Computed values

- Nb4VN5 (C2/m): PET-OMat-S (machine-learned potential) (remark: not the ground state) GH 106.2 GPa, isotropic Young's modulus in the Voigt–Reuss–Hill (VRH) scheme 281.4 GPa, Poisson's ratio (Voigt–Reuss–Hill average) 0.325, polycrystalline longitudinal sound velocity 7.307 km s⁻¹, aggregate shear-wave velocity VS 3.719 km s⁻¹, Debye temperature ΘD from the average sound velocity 563.8 K
- ordered Ga₀.₅Al₀.₅N (F-43m, #216): DFT-PBE E_f -0.9 eV/atom